First-principles data

r²SCAN+rVV10 with HSE06 band edges run on orthorhombic Ba2SrAs4 in Fdd2, #43, substitutional N impurity at the As site, Wyckoff 16b, (x, y, z) = (0.09, 0.33, 1.0) finished: emission bandwidth at room temperature for electron capture by a center of charge +1 = 0.31 eV
r2SCAN run on Ru0.75Fe0.25Al6 in Cmcm, #63, randomly substituted solid solution finished: formation energy from the elements = -0.29 eV atom⁻¹
r²SCAN+rVV10 with HSE06 band edges run on α-gallium germanium telluride, Ge vacancy, at the defect's most favorable μ limit finished: defect formation energy with EF halfway between the VBM and CBM = 1.11 eV
r2SCAN run on cubic BaPtGe in P213, #198, (111) surface plane, terminated by a half-occupied layer of Ba, with Pt beneath and, on the other side, terminated by a half-occupied layer of Ba, with Ge beneath finished: mean E_surf = 0.99 J m⁻², mean direction-averaged surface stress (tensile positive) = 0.3 N/m